Computed values

r2SCAN meta-GGA gives an O atom (bonded to 3 In and 1 Ga; 3.80 Å from the defect) at interstitial H (charge -1; as a hydroxyl; nearest metals Zn at 2.4 Å, Zn at 2.5 Å, In at 2.6 Å, Zn at 3.0 Å and Ga at 3.4 Å) in amorphous InGaZnO4 (remark: such values missed their lab check; a learned potential made the glass; metals trap two of the electrons, and in HSE06 such forms are almost never as stable as charge +1) a ¹⁷O quadrupolar coupling constant C_Q of 3.70 MHz and an asymmetry parameter η of the electric field gradient tensor of 0.81.
r2SCAN meta-GGA predicts that a neutral vacancy on the silicon sublattice (V$_{Si}$) in TaSi$_{2}$ (space group P6$_{2}$22, #180) (rich conditions defined by equilibrium with the elemental solids or by vacancy formation energies falling to zero, other intermetallic or compound phases disregarded) (remark: not checked against measurements) has an E$_{f}$ (Ta-rich) of 1.30 eV and an E$_{f}$ (Si-rich) of 1.99 eV.
r2SCAN ΔSCF on r2SCAN+rVV10 geometries gives a Cl atom (bonded to Si, and to Al of the surface) of intact adsorbed SiH2Cl2 on amorphous Al2O3 with 7.2 F per nm² (coverage 0.90 per nm²) (remark: not checked against measurements; one small patch, and a learned potential made the glass; the surface is metastable, as it has a lower form) a Cl 2p3/2 core-level shift with respect to Si-bound Cl in gaseous SiH$_{2}$Cl$_{2}$ of 0.41 eV, a Cl 2p3/2 BE shift, initial-state part (reference: Cl bonded to Si in gas-phase SiH$_{2}$Cl$_{2}$) of 1.49 eV and a screening contribution to the Cl 2p3/2 binding energy shift with respect to Cl bound to Si in gaseous SiH$_{2}$Cl$_{2}$ of -1.08 eV.
PBEsol ΔSCF on r2SCAN+rVV10 geometries gives a surface Si atom (bonded to 3 Co, and to N of the adsorbate; 0.2 Å above the adsorbate-free surface's top heavy atom) beside intact adsorbed Ta(NMe2)5 on bare CoSi2(111), ending in a Si-Co-Si trilayer (coverage 0.91 per nm²) (remark: its lab check passed, but had no case like this; at best metastable, as a reacted form is lower) a Si 2p3/2 core-level binding energy (CLBE, Fermi-level reference, aligned to one measured peak) of 99.51 eV and a Si 2p3/2 BE shift from the substrate signal of -0.06 eV.